DFT results

At the r2SCAN+rVV10 level, the reaction BH2* → BH* + H* (decomposition of an adsorbed fragment; the group's H moves to a surface Si atom that is two bonds from its site) at two neighbouring atoms of a step's edge (Si-BH2 and bare Si) on otherwise hydrogen-terminated 4H-SiC(000-1) surface with steps one bilayer high (surface supercell of 2.62 nm²) shows a length of the new H-Si bond in the product of 1.50 Å.